Computed values

Crystal & Symmetry & Case & Functional & Remark & Result \\
\hline
BiSbCl₃I₃ & P3 & - & PBE+D3(BJ) & - & orientationally averaged effective hole mass (harmonic average) 1.631 m0; Hill-averaged shear modulus GH 5.62 GPa; aggregate Young's modulus Y (VRH) 14.26 GPa; elastic constant C11 26.77 GPa; elastic constant C12 9.21 GPa \\
Hf3Zr2S10 & P-3m1 & - & vdW-DF & - & orientationally averaged effective hole mass (harmonic average) 0.646 m0 \\
Na₂SO₄-V & - & +1.5% biaxial strain in the (001) plane & PBEsol & doubtful & orientationally averaged effective hole mass (harmonic average) 5.868 m0 \\
GaY₂N₃ & I4/mmm & - & PBEsol & - & orientationally averaged effective hole mass (harmonic average) 0.358 m0; Hill-averaged shear modulus GH 106.7 GPa; aggregate Young's modulus Y (VRH) 263.0 GPa; elastic constant C11 307.3 GPa; elastic constant C12 62.37 GPa \\
WMoCdBaO₈ & I4̄ & - & PBEsol & doubtful & orientationally averaged effective hole mass (harmonic average) 2.063 m0 \\
Al₃LuO₆ & R3 & - & SCAN & doubtful & orientationally averaged effective hole mass (harmonic average) 2.374 m0 \\
Zn2SnGeO6 & R3 & - & PBE & doubtful & orientationally averaged effective hole mass (harmonic average) 2.499 m0 \\
rock-salt MgS & Fm3̄m & - & r2SCAN & - & orientationally averaged effective hole mass (harmonic average) 0.520 m0 \\
ordered Hf₀.₂Zr₀.₈O₂ & I4/m & +0.75% biaxial strain in the (001) plane & PBEsol & - & orientationally averaged effective hole mass (harmonic average) 0.695 m0; strain energy 2.097 meV atom⁻¹; average of the two in-plane principal stresses (tension taken as positive) 4.558 GPa \\
ordered CdS₀.₂₅Te₀.₇₅ & Pmm2 & - & PBEsol+D3 & - & orientationally averaged effective hole mass (harmonic average) 0.166 m0; Hill-averaged shear modulus GH 12.24 GPa; aggregate Young's modulus Y (VRH) 33.94 GPa; polycrystalline Poisson's ratio ν (Hill average) 0.386; polycrystalline longitudinal elastic wave velocity vl 3.366 km s⁻¹ \\
SnCdO₂ & P4/nmm & - & GLLB-SC & - & orientationally averaged effective hole mass (harmonic average) 0.758 m0 \\
ordered In₀.₇₅Ga₀.₂₅Se₀.₇₅S₀.₂₅ & - & two-dimensional (2D) nanosheet, -1.2% biaxial strain in its plane & PBE & - & orientationally averaged effective hole mass (harmonic average) 0.293 m0 \\